crystal, method, remark, E_a relative to separately adsorbed reactants [eV]
reaction CCH2CHC* + O* → CCHCHC* + OH* on the Ir(211) surface, RPBE//rev-vdW-DF2, -, 1.54
reaction MoO(CH3)Cl2* + H* → MoOCl2* + CH4* on the Mo(110) surface, rev-vdW-DF2, "this method missed its lab check; a bond is so stretched that an adsorbate may be little more than its pieces; a lower path, on which other bonds change too, may exist; the barrier may be far too high, as the path may not begin at the reactant's lowest pose; further bonds break past the saddle", 1.59
the reaction CH3C(C)CHC(CH)CH3* + O* → CH3C(CH)CHC(C)CH2* + OH* on Ru(10-15), RPBE//rev-vdW-DF2, -, 1.29
reaction CH2C(O)O* + O* → CHC(O)O* + OH* on the Rh(111) surface, rev-vdW-DF2, this method missed its lab check, 1.69